Simulation summary

C2H4 adsorbed on Ir(111); RPBE//rev-vdW-DF2 (remark: the same calculation in rev-vdW-DF2 missed its lab check); surface binding energy of the adsorbate, Eb (negative if bound): -0.61 eV; formation energy (reference species: CH₄(g), H₂(g)): 1.82 eV
butanal adsorbed on Ru(0001), with a full layer of H in fcc hollows, not dissociated, surface concentration 0.99E14 cm-2; vdW-DF2 (remark: not checked against measurements; at best metastable, as a reacted form is lower in r2SCAN+rVV10); adsorption energy, negative when adsorption is favourable: -0.41 eV
O-precovered Mo(110) (6.2 O per nm²) with adsorbed MoOI, slab area 1.12 × 10⁻¹⁴ cm² per cell; r2SCAN+rVV10//rev-vdW-DF2 (remark: the same calculation in rev-vdW-DF2 missed its lab check on clean surfaces; the layer rearranges into a higher form than its reference, and a lower one may exist); surface binding energy of the adsorbate, Eb (negative if bound): -5.58 eV; change in adsorbate binding energy from the clean surface (positive = weakened, negative = strengthened): 1.05 eV
Mo(CO)₆/NiAl(110), clean surface, not dissociated, surface concentration 1.08E14 cm-2; rev-vdW-DF2 (remark: the same calculation in r2SCAN+rVV10 missed its lab check; at best metastable, as a reacted form is lower in r2SCAN+rVV10); adsorption energy, negative when adsorption is favourable: -0.70 eV
adsorption structure of O₂ on dehydrated a-SiO₂ bearing 1.4 free OH nm⁻² and strained, surface-exposed silicon atoms, not dissociated, surface concentration 0.69E14 cm-2; HSE06-D3//r2SCAN+rVV10 (remark: the same calculation in r2SCAN+rVV10 missed its lab check; one small patch, and a learned potential made the glass; the surface is metastable, as it has a lower form); adsorption energy, negative when adsorption is favourable: -0.15 eV
B₂H₆ on amorphous HfO₂ with 6.7 OH/nm², not dissociated, surface concentration 0.84E14 cm-2; HSE06-D3//r2SCAN+rVV10 (remark: not checked against measurements; one small patch, and a learned potential made the glass); adsorption energy, negative when adsorption is favourable: -0.64 eV
ZrCl4 adsorbed on hydroxylated bixbyite In2O3(111), with 3.4 bridging OH per nm², coverage 0.56 per nm², intact; ωB97M-V//r2SCAN+rVV10 (remark: not checked against measurements; at best metastable, as a reacted form is lower in r2SCAN+rVV10; a bond of the surface opens); adsorption energy, negative when adsorption is favourable: -3.23 eV
TiF₄ on Ti-covered, Si-terminated TiSi₂(111) (C54 phase, Ti coverage 17.6 nm⁻²), slab area 1.36 × 10⁻¹⁴ cm² per cell; r2SCAN+rVV10//rev-vdW-DF2 (remark: the same calculation in rev-vdW-DF2 missed its lab check on clean surfaces; the program warned about an electronic state); surface binding energy of the adsorbate, Eb (negative if bound): -4.99 eV
SiH2(NEt2)2 adsorbed on hydroxylated anatase TiO2(001), with 4.7 terminal OH per nm², not dissociated, surface concentration 0.39E14 cm-2; r2SCAN+rVV10 (remark: not checked against measurements; the real surface's reconstruction is left out; at best metastable, as a reacted form is lower in r2SCAN+rVV10); adsorption energy, negative when adsorption is favourable: -0.84 eV
SiH₂I₂ precursor or reactant on a fluorinated monoclinic ZrO₂(1̄11) surface with 18.0 fluorine atoms per nm², not dissociated, surface concentration 0.75E14 cm-2; rev-vdW-DF2//r2SCAN+rVV10 (remark: not checked against measurements; the surface is metastable, as it has a lower form); adsorption energy, negative when adsorption is favourable: -0.42 eV
SiMe3(NHSiMe3) adsorbed on Si0.5Ge0.5(100)-(2×1), with one H on each dimer atom, not dissociated, surface concentration 0.82E14 cm-2; ωB97M-V//r2SCAN+rVV10 (remark: not checked against measurements; one random arrangement of the alloy); adsorption energy, negative when adsorption is favourable: -0.61 eV
atomic H adsorbed on Si(111), with one F on each top Si atom, surface concentration 0.87E14 cm-2; ωB97M-V//r2SCAN+rVV10 (remark: not checked against measurements; an idealized termination; a bond of the surface opens); adsorption energy, negative when adsorption is favourable: -0.88 eV; adsorption energy with respect to 1/2 H₂(g): 1.48 eV